DFT results

| formula | space group | theory | result |
|---|---|---|---|
| tetragonal LaAg2SnGe (lanthanum silver tin germanide) | I4mm | PBEsol | elastic stiffness constant C33 130.8 GPa; elastic stiffness constant C44 49.76 GPa; direction-averaged ωp 3.956 eV; in-plane Drude plasma frequency 4.143 eV; c-axis Drude plasma frequency 3.552 eV; ρ × λ (directional average) 23.72 10⁻¹⁶ Ω m² |
| Pb2SnSTe2 | P3m1 | PBEsol | elastic stiffness constant C33 69.52 GPa; elastic stiffness constant C44 46.30 GPa; ν (Hill average) 0.261; longitudinal sound velocity vl (polycrystalline) 3.371 km s⁻¹; transverse wave speed cT in a polycrystalline solid 1.917 km s⁻¹; elastic-constant Debye temperature TD 204.5 K |
| rhombohedral IrPtNiSi3 (iridium platinum nickel silicide) | R3m | HSE06 | elastic stiffness constant C33 250.7 GPa; elastic stiffness constant C44 51.75 GPa; ν (Hill average) 0.401; longitudinal sound velocity vl (polycrystalline) 4.441 km s⁻¹; transverse wave speed cT in a polycrystalline solid 1.804 km s⁻¹; elastic-constant Debye temperature TD 247.9 K |
| rhombohedral ScYO3 (scandium yttrium oxide) | R-3 | PBEsol | elastic stiffness constant C33 215.8 GPa; elastic stiffness constant C44 73.08 GPa; ν (Hill average) 0.312; longitudinal sound velocity vl (polycrystalline) 7.407 km s⁻¹; transverse wave speed cT in a polycrystalline solid 3.871 km s⁻¹; elastic-constant Debye temperature TD 550.4 K |
| tetragonal zirconium germanate | I41/amd | PBEsol | elastic stiffness constant C33 436.3 GPa; elastic stiffness constant C44 85.92 GPa; ν (Hill average) 0.319; longitudinal sound velocity vl (polycrystalline) 7.690 km s⁻¹; transverse wave speed cT in a polycrystalline solid 3.964 km s⁻¹; elastic-constant Debye temperature TD 581.4 K |
| LaRh2Si2N | I4/mmm | HSE06 | elastic stiffness constant C33 362.6 GPa; elastic stiffness constant C44 76.07 GPa; ν (Hill average) 0.300; longitudinal sound velocity vl (polycrystalline) 6.345 km s⁻¹; transverse wave speed cT in a polycrystalline solid 3.390 km s⁻¹; elastic-constant Debye temperature TD 450.6 K |
| tetragonal Zr-Al-Sn compound Zr6AlSn | P4/mmm | PBEsol | elastic stiffness constant C33 136.6 GPa; elastic stiffness constant C44 73.43 GPa; ν (Hill average) 0.311; longitudinal sound velocity vl (polycrystalline) 4.971 km s⁻¹; transverse wave speed cT in a polycrystalline solid 2.603 km s⁻¹; elastic-constant Debye temperature TD 314.9 K |
| rhombohedral LiCa2AgF6 (lithium calcium silver fluoride) | R3 | PBEsol | elastic stiffness constant C33 65.58 GPa; elastic stiffness constant C44 21.53 GPa; ν (Hill average) 0.349; longitudinal sound velocity vl (polycrystalline) 4.774 km s⁻¹; transverse wave speed cT in a polycrystalline solid 2.297 km s⁻¹; elastic-constant Debye temperature TD 319.0 K |
| tetragonal Ir-In-Al compound Ir3InAl2 | P4/mmm | PBEsol | elastic stiffness constant C33 308.7 GPa; elastic stiffness constant C44 100.9 GPa; direction-averaged ωp 5.441 eV; in-plane Drude plasma frequency 5.346 eV; c-axis Drude plasma frequency 5.627 eV; ρ × λ (directional average) 13.59 10⁻¹⁶ Ω m² |
| SnGe4C | P3m1 | LDA | elastic stiffness constant C33 181.8 GPa; elastic stiffness constant C44 44.46 GPa; ν (Hill average) 0.276; Vickers hardness HV from an empirical formula 6.172 GPa; longitudinal sound velocity vl (polycrystalline) 4.756 km s⁻¹; transverse wave speed cT in a polycrystalline solid 2.645 km s⁻¹ |
| hexagonal Mg-Ir-Ni-In compound Mg4IrNiIn2 | P-6m2 | PBEsol | elastic stiffness constant C33 123.0 GPa; elastic stiffness constant C44 25.88 GPa; ν (Hill average) 0.335; longitudinal sound velocity vl (polycrystalline) 4.375 km s⁻¹; transverse wave speed cT in a polycrystalline solid 2.180 km s⁻¹; elastic-constant Debye temperature TD 274.5 K |
| rhombohedral Sn6PbSi3 (tin lead silicide) | R3m | r²SCAN | elastic stiffness constant C33 102.7 GPa; elastic stiffness constant C44 25.25 GPa; ν (Hill average) 0.267; longitudinal sound velocity vl (polycrystalline) 3.957 km s⁻¹; transverse wave speed cT in a polycrystalline solid 2.233 km s⁻¹; elastic-constant Debye temperature TD 235.4 K |
| tetragonal CaZnGe (calcium zinc germanide) | P4/nmm | PBEsol | elastic stiffness constant C33 97.90 GPa; elastic stiffness constant C44 37.92 GPa; ν (Hill average) 0.229; longitudinal sound velocity vl (polycrystalline) 4.730 km s⁻¹; transverse wave speed cT in a polycrystalline solid 2.804 km s⁻¹; elastic-constant Debye temperature TD 338.1 K |
| rhombohedral yttrium trialuminide | R-3m | r²SCAN | elastic stiffness constant C33 180.7 GPa; elastic stiffness constant C44 69.25 GPa; ν (Hill average) 0.168; longitudinal sound velocity vl (polycrystalline) 6.915 km s⁻¹; transverse wave speed cT in a polycrystalline solid 4.367 km s⁻¹; elastic-constant Debye temperature TD 535.5 K |
| rhombohedral Ag2SnGeCl6 | R3 | PBEsol | elastic stiffness constant C33 14.76 GPa; elastic stiffness constant C44 2.59 GPa; ν (Hill average) 0.442; longitudinal sound velocity vl (polycrystalline) 2.048 km s⁻¹; transverse wave speed cT in a polycrystalline solid 0.662 km s⁻¹; elastic-constant Debye temperature TD 75.54 K |
| hexagonal Ru6GeSi2 | P-6 | PBEsol | elastic stiffness constant C33 385.5 GPa; elastic stiffness constant C44 137.2 GPa; ν (Hill average) 0.325; longitudinal sound velocity vl (polycrystalline) 6.278 km s⁻¹; transverse wave speed cT in a polycrystalline solid 3.200 km s⁻¹; elastic-constant Debye temperature TD 448.1 K |